HSE06 at r²SCAN's lattice predicts that the vacancy–N complex (Vac_O–N_O) in cubic Y2O3 (Ia-3) (q = 0, point group C1) has a mean N–Y distance (defect N to 4 Y neighbours) of 2.246 Å.